{"compound": "IrIn2O6(001) slab", "space_group": "Pnnm", "system": "17.4 Å thick film", "method": "r²SCAN+D3(BJ)", "density of states within about 0.2 eV of the Fermi level [states/eV per atom]": 0.522}